DFT results

Formula; Space group; System; Theory; Density [g/cm³]; Volume change from the perfect crystal with as many sites (uncertain by 0.5 points or more) [%]
Ru; P63/mmc; randomly placed Mg atoms on Ru sites, 6.2 per 100 lattice sites; DFT (PBEsol); 11.9; 1.2